Calculated properties

thermal Ir ALD on Ir(211) with CpIr(butadiene) as the precursor and H$_{2}$O as the co-reactant, doses: 10 Pa for 2 s then 100 Pa for 10 s, with 5 s purges | a mean-field microkinetic model on optB88-vdW//rev-vdW-DF2 (worse than guessing on published processes) (remark: this model missed its lab check; every site acts as a step edge in the model; the precursor already loosens a ligand as it lands; the model has no sink for the precursor's carbon, so any that stays limits growth; self-limited growth) | net Ir atom uptake per ALD cycle at 300 °C: 22 atoms/nm² | net Ir atom uptake per ALD cycle at 400 °C: 9.8 atoms/nm²
amorphous phase of In-Ga-Zn-O with 1:3:2 cation stoichiometry, Zn atom (bonded to 5 O; to 4 O without the defect; 2.34 Å from the defect) at interstitial H (charge -1; as a hydroxyl; nearest metals Zn at 2.3 Å, Zn at 2.4 Å, Ga at 2.6 Å, In at 2.6 Å and In at 3.0 Å) | r²SCAN (remark: not checked against measurements; a learned potential made the glass; metals trap two of the electrons, and in HSE06 such forms are almost never as stable as charge +1; without the cell's charged background, about 0.2 eV higher per unit of positive charge; with the core hole its sign may differ) | Zn 1s BE shift (initial state only) vs. mean Zn BE of the defect-free film: -0.23 eV | Zn 1s binding energy shift without final-state effects, relative to the same atom in the absence of the defect: 0.15 eV
bond scission in Mo(NH)I* to give MoI* and NH* on a β-Mo$_{2}$N(001) slab terminated by Mo and N atoms | harmonic transition-state theory on r²SCAN+rVV10//rev-vdW-DF2 (remark: the same calculation in rev-vdW-DF2 missed its lab check on barriers; a lower path, on which other bonds change too, may exist) | log₁₀(k_−1/s⁻¹), reverse step, per site with θ = 1 for each reacting adsorbate, T = 300 °C: 6.4
aqueous conversion of [Pb(C2H7NO)2(H2O)]²⁺ (roughly square pyramidal, singlet, ligand bound by 2 alcohol OH and 2 amine N, protonated at coordinated alcohol O ×2) to [Pb(C2H7NO)2(H2O)2]²⁺ (square pyramidal, singlet, ligand bound by 1 alcohol OH and 2 amine N, protonated at alcohol O and coordinated alcohol O), balanced by liquid water; ligand, in any protonation state: ethanolamine | PBE0-D3(BJ)/SMD//B3LYP-D4 with no outer waters (remark: not checked against measurements) | standard Gibbs energy change at 25 °C: 17.3 kJ mol⁻¹
the gas-phase oxidative addition Rh(hfac)(CO)2 + CH3OH → RhH(CH3O)(hfac)(CO)2, hfac: hexafluoroacetylacetonate | ωB97X-D3(BJ) (remark: a species has a lower, rearranged form) | O–H distance in the product (broken bond): 2.54 Å | O–H Mayer bond order in the product (broken bond): 0.00 | r(Rh–O) for the bond formed in the product: 1.96 Å | Mayer bond order of the new Rh-O bond in the product: 0.78 | r(Rh–H) for the bond formed in the product: 1.53 Å | Mayer bond order of the new Rh-H bond in the product: 0.91
A-La$_{2}$O$_{3}$, silicon substitutional on lanthanum next to an yttrium substitutional on lanthanum (SiLa–YLa), charge 0, spin 1/2, about Cs symmetry, nucleus: Y with 7 O at 2.19 to 2.96 Å and 1 Si at 3.19 Å, part of the defect and with the most spin | DD-PBE0 on HSE06 geometries (remark: this charge is never the stable one) | N↑ − N↓ in the atom's Voronoi cell: 0.127 electrons
bixbyite In$_{2}$O$_{3}$ (space group Ia$\bar{3}$), technetium substitutional on indium (TcIn), charge +2, spin 1, on the In site with 6 O at a mean 2.19 Å, about C2 symmetry, nucleus: In with 6 O at 2.12 to 2.31 Å, 3.38 Å from the atom with the most spin, mean of 2 alike | HSE | quadrupolar coupling constant C$_{Q}$ of ¹¹⁵In: 131 MHz | η$_{EFG}$: 0.81 | N↑ − N↓ in the atom's Voronoi cell: 0.008 electrons | s contribution to the site's PAW-sphere spin magnetisation: 0.005 electrons | PAW-sphere p spin population of the atom: 0.004 electrons | N$_{d}$↑ − N$_{d}$↓ in the atom's PAW sphere: 0.001 electrons
GaAs (F-43m) with Cl on 3.12% of the As sites (6.9×10²⁰ cm⁻³), periodic array of neutral dopants, at the undoped r2SCAN lattice, site symmetry mm2, no spin-orbit coupling | r²SCAN (remark: not checked against measurements) | ΔE$_{C}$ on doping, lowest sublevel of the split edge: -1.566 eV | spectral weight carried by the lowest level arising from the conduction-band-edge splitting: 7 % | conduction band edge shift ΔE$_{c}$ on doping (second-lowest split level): 0.070 eV | spectral weight (split conduction band edge, 2nd-lowest level): 77 %
clean rutile-TiO$_{2}$(110) slab, Si atom (in C3H9Si; bonded to 3 C, and to O of the surface) of reacted SiMe3Cl (split into C3H9Si (on O) and Cl (on Ti)), surface concentration Γ = 0.87 nm⁻² | HSE06 ΔSCF on r²SCAN+rVV10 geometries (remark: its lab check passed, but had no case like this; other products may be lower) | binding energy E$_{b}$ of the silicon 2p3/2 level with respect to the vacuum level of the surface without adsorbates (calibrated to one measured line): 106.17 eV
N vacancy near the interface of Si$_{3}$N$_{4}$ on the polar faces of GaN, interface 1 between GaN (Ga face, (0001)) and amorphous Si$_{3}$N$_{4}$, 3.4 Å into the Si$_{3}$N$_{4}$ | r²SCAN (remark: one site in one model; one charge is only metastable; the same calculation in HSE06 missed its lab check) | (0/-1) charge transition level above the VBM of GaN: 2.64 eV
additional Cl atom in a-Ru$_{70}$Ta$_{30}$, in one cell, at the most stable site, with nearby atoms Ru 2.32, Ru 2.35, Ru 2.46, Ta 2.50, Ta 2.59, Ta 2.62 Å away | r²SCAN (remark: a learned potential made the glass) | Cl net atomic charge (Bader partitioning): -0.77 e | Cl partial volume (approx.): 13.2 Å^3 | maximum host-atom displacement d$_{max}$ (found for ruthenium): 0.92 Å
a Si vacancy with added H near the interface of SiO2 on 4H-SiC(11-20), 2.3 Å into the 4H-SiC from interface 1 | r²SCAN (remark: one site in one model; not checked against measurements) | E$_{bind}$(H) w.r.t. H_i 6.8 Å into 4H-SiC, positive if bound, E$_{F}$ at CBM(4H-SiC): 3.13 eV
SiH$_{2}$I$_{2}$(ads) → SiH$_{2}$I(ads) + I(ads) on acac-precovered (1.9 nm⁻²) Ni/Si-terminated NiSi(111), 1.54 nm² cell, acac: acetylacetonate | rev-vdW-DF2 (remark: this method missed its lab check on clean surfaces' barriers; no saddle was found on the path) | peak energy of the proposed reaction pathway with respect to the adsorbed reactant: 0.13 eV | highest energy on the proposed pathway, referenced to products adsorbed on separate slabs: 1.43 eV
amorphous In-Ga-Zn oxide (In:Ga:Zn = 5:1:6), Zn atom (neighbours O at 1.93, 1.93 and 1.95 Å; H at 1.68 Å; nearest metal In at 3.15 Å; 1.68 Å from the defect) at interstitial H (charge -1; as H on metal; nearest metals Zn at 1.7 Å, In at 1.9 Å, Zn at 2.2 Å, Zn at 3.3 Å and In at 3.5 Å) | HSE06 on r²SCAN geometries (remark: such values missed their lab check; a learned potential made the glass; usually not the lowest form at this charge; the sign means little, as η is near 1) | ⁶⁷Zn quadrupole coupling constant (C_Q): -13.3 MHz | quadrupolar asymmetry: 0.95
gas-phase ion-pair formation e⁻ + TeMe(NiPr2) → TeMe⁻ + NiPr2⁺ (rearranged) + e⁻ | ωB97M-V//ωB97X-D3(BJ) (remark: not checked against measurements) | reaction threshold energy from thermochemistry at 0 K: 4.64 eV
bilayer of boron phosphide on WSSe (Se-W-S from the bottom) in AbA Ca stacking, stacking notation starts at the bottom, capitals mark anions, common in-plane lattice imposed on the layers | LDA (remark: not checked against measurements) | VBM relative to the vacuum level above: -5.347 eV | CBM energy referenced to the top-surface vacuum level: -4.494 eV
Ti-substituted Pbca HfO$_{2}$ (antipolar orthorhombic), Ti/(all cations) = 6.25%, ε$_{xx}$ = ε$_{yy}$ = +1% referred to the polar phase's (001) plane, this phase's own lowest-energy orientation, one SQS realization, Hf$_{30}$Ti$_{2}$O$_{64}$ | HSE06 on r²SCAN+rVV10 geometries (remark: not checked against measurements) | HOMO offset relative to the polar Pca2_1 film, with levels aligned at the anions: -0.11 eV | anion-aligned conduction band edge, with the polar Pca21 film's conduction band edge as zero: -0.11 eV
AlN, silicon substitutional on aluminum next to a titanium substitutional on aluminum (SiAl–TiAl), charge +1, spin 1/2, about C1 symmetry, nucleus: Al with 4 N at 1.86 to 1.95 Å, 3.15 Å from the atom with the most spin | r²SCAN on HSE06 geometries (remark: the isotropic part lacks core polarization) | ²⁷Al Fermi contact coupling A$_{iso}$: 9.62 MHz | ²⁷Al dipolar hyperfine coupling b (A$_{∥}$ = a$_{iso}$ + 2b): 0.96 MHz
conversion of adsorbed (CH$_{3}$)$_{3}$CNH$_{2}$ to adsorbed CH$_{3}$C(CH$_{2}$)(CH$_{3}$)NH$_{2}$ plus adsorbed hydrogen on Ru(0001) covered beforehand by 1.3 DMPD per nm², 1.59 nm² cell, dmpd: 2,4-dimethylpentadienyl | rev-vdW-DF2 | transition-state C–H bond length for the bond being broken: 1.53 Å | imaginary frequency of the transition state (magnitude, rigid slab): 987 cm⁻¹ | Q$_{ads}$^TS (Bader, net): -0.11 e | ZPE correction to the forward barrier: -0.16 eV
wurtzite GaN with Mg on 16.7% of the cation sites and Ge on 16.7% of the cation sites, stress-free, one quasi-random Ga32Mg8Ge8N48 cell, uniform polarization reversal through the layered hexagonal structure | r²SCAN (remark: not checked against measurements) | polarization switching barrier: 416.6 meV per formula unit | relative energy of the reversed state (initial state = 0, dopants not redistributed): 1.7 meV per formula unit | switched charge density along c divided by two (P$_{s}$): 131.5 μC/cm2
GaAs, vacancy-mediated zinc diffusion on the gallium sublattice, path: the lowest for long-range travel, charge -4 | HSE (remark: the pair may not be bound; a rival form or path lies close; the same calculation in r2SCAN missed its lab check) | lowest principal value of the migration dipole tensor, P$_{saddle}$ − ⟨P$_{ground}$⟩ with the ground state averaged over its orientations (positive when it dilates the lattice): -4.4 eV | middle principal value of the elastic dipole difference between the transition state and the orientational average of the ground state, positive for expansion: -0.2 eV | largest principal value of the saddle-point elastic dipole tensor relative to the orientationally averaged ground-state dipole tensor (positive for lattice expansion): 4.6 eV
amorphous In-Ga-Zn oxide (In:Ga:Zn = 3:2:1), O atom (bonded to 4 In; 3.26 Å from the defect) at interstitial H (charge -1; as a hydroxyl; nearest metals In at 2.6 Å, Ga at 2.6 Å, In at 2.6 Å, In at 2.6 Å and Ga at 2.9 Å) | HSE06 on r²SCAN geometries (remark: such values missed their lab check; a learned potential made the glass; it may ionize in a larger cell; metals trap two of the electrons, and in HSE06 such forms are almost never as stable as charge +1) | C_Q(¹⁷O): -1.61 MHz
(Sc, Mo) co-doped monoclinic HfO$_{2}$ (P21/c) with 6.25% Sc and 3.12% Mo on the cation sites, 0 GPa, Hf$_{29}$Sc$_{2}$MoO$_{64}$ quasirandom supercell, single configuration | r²SCAN | mean static dielectric constant at fixed strain: 18.4 | smallest principal value of ε$_{r}$^S (static): 14.9 | intermediate principal value of the clamped static dielectric tensor: 19.1 | largest principal static relative permittivity ε^S: 21.3
Si(OH)$_{2}$F-NHSiH$_{3}$ + N(CH$_{3}$)$_{4}$⁺/OH⁻ reaction in water (Si–N cleavage, silicon nitride cluster model), microsolvated by 3 additional H2O, c(preassociated etchant) = 1 mol/L, associative path | LC-ωPBE-D3(BJ)/SMD//B3LYP-D4 (remark: this method missed its lab check; ωB97M-V's Si-N barriers are far below those from measured etch rates) | Gibbs free energy barrier at 25 °C (largest rise from the reactants or any preceding minimum): 66.6 kJ mol⁻¹ | lg(k/s⁻¹) per bond from Eyring theory at 25 °C and c(preassociated etchant) = 1 mol/L: 1.1